We ran PBE+D3 on LiHS in Ama2 (strained +4.5% in shear between [001] and [010]) and found that its strain-induced change in total energy is 2.578 meV atom⁻¹ and its shear stress is 1.195 GPa.
We ran PBEsol on ordered Sn₀.₅Ge₀.₂₅Si₀.₂₅ in P4̄m2 ((001)-plane biaxial strain: +0.5%) and found that its strain-induced change in total energy is 0.279 meV atom⁻¹ and its mean in-plane stress σ∥ (positive = tensile) is 0.422 GPa.